We ran rev-vdW-DF2//r²SCAN+rVV10 on the removal of one surface atom as InI3(g) on initially bare InP(110), after adsorbing 12.2 I per nm² (1.47 nm² cell) (remark: not checked against measurements; a lower structure may exist; a rebuilt layer, which a real surface needn't reach; an upper bound) and found that its E_removal (easiest site found, any ligands from the surface) is 1.46 eV.
When the removal of one surface atom as SiBr(g) on silicon (100)-(2×1) with a single bromine on each dimer atom (1.18 nm² supercell) is calculated with RPBE//r²SCAN+rVV10 (remark: not checked against measurements; an upper bound), the E_removal (easiest site found, any ligands from the surface) is 4.83 eV.
When the removal of one surface atom as ZrF4(g) on bare m-ZrO2(001) in a rearranged geometry after 1:2 exchange of oxygen for fluorine at 5.6 O sites/nm² (1.07 nm² supercell) is calculated with rev-vdW-DF2//r²SCAN+rVV10 (remark: not checked against measurements; an upper bound), the E_removal (easiest site found, any ligands from the surface) is 3.83 eV.
We ran r²SCAN+rVV10 on the removal of one surface atom as GeF4(g) on pristine rutile GeO2(110) after substitution of 2 F for each of 3.7 O/nm² (1.07 nm² supercell) (remark: not checked against measurements; an upper bound; sensitive to the slab's thickness) and found that its E_removal (easiest site found, any ligands from the surface) is 4.03 eV.
We ran rev-vdW-DF2//r²SCAN+rVV10 on the removal of one surface atom as NF3(g) on initially clean cubic TaN(100) with 7.8 nm⁻² of N replaced, each by 3 F (0.77 nm² supercell) (remark: not checked against measurements; a rebuilt layer, which a real surface needn't reach; an upper bound; r2SCAN+rVV10's magnetism here may be an artefact; the slab may be too thin; the starting surface has a lower form) and found that its E_removal (easiest site found, any ligands from the surface) is 14.99 eV.
When the removal of one surface atom as RhI(g) on initially clean Rh(111) after adsorption of 8.0 I atoms per nm² (0.75 nm² supercell) is calculated with RPBE//r²SCAN+rVV10 (remark: not checked against measurements; an upper bound; r2SCAN+rVV10's magnetism here may be an artefact), the E_removal (easiest site found, any ligands from the surface) is 3.07 eV.
We ran HSE06//r²SCAN+rVV10 on the removal of one surface atom as H2O(g) on HF-exposed α-quartz SiO2(0001), 9.7 F nm⁻², with 1.4 HF nm⁻² adsorbed (1.44 nm² supercell) (remark: not checked against measurements; a rebuilt layer, which a real surface needn't reach; an upper bound) and found that its E_removal (easiest site found, any ligands from the surface) is 0.16 eV.
When the removal of one surface atom as IrCl3(g) on initially clean Ir(100) after adsorption of 20.4 Cl atoms per nm² (1.18 nm² supercell) is calculated with rev-vdW-DF2//r²SCAN+rVV10 (remark: not checked against measurements; a rebuilt layer, which a real surface needn't reach; an upper bound; r2SCAN+rVV10's magnetism here may be an artefact), the E_removal (easiest site found, any ligands from the surface) is 2.43 eV.
When the removal of one surface atom as CO(g) on diamond(111), with one H on each top C atom, after adsorbing 2.3 O per nm² (0.88 nm² cell) is calculated with HSE06//r²SCAN+rVV10 (remark: not checked against measurements; an upper bound), the E_removal (easiest site found, any ligands from the surface) is 5.01 eV.
When the removal of one surface atom as GaH3(g) on initially bare GaAs(110), after adsorbing 11.8 H per nm² (1.35 nm² cell) is calculated with rev-vdW-DF2//r²SCAN+rVV10 (remark: not checked against measurements; a rebuilt layer, which a real surface needn't reach; an upper bound), the E_removal (easiest site found, any ligands from the surface) is 2.27 eV.
When the removal of one surface atom as WO2Cl2(g) on initially clean monoclinic WO3(001) with 5.5 HCl per nm² adsorbed (1.08 nm² supercell) is calculated with rev-vdW-DF2//r²SCAN+rVV10 (remark: not checked against measurements; an upper bound), the E_removal (easiest site found, any ligands from the surface) is 3.57 eV.
We ran RPBE//r²SCAN+rVV10 on the removal of one surface atom as SiCl(g) on 4H-SiC(11-20) with 3.7 HCl nm⁻² adsorbed on the initially clean surface (1.07 nm² supercell) (remark: not checked against measurements; an upper bound) and found that its E_removal (easiest site found, any ligands from the surface) is 7.63 eV.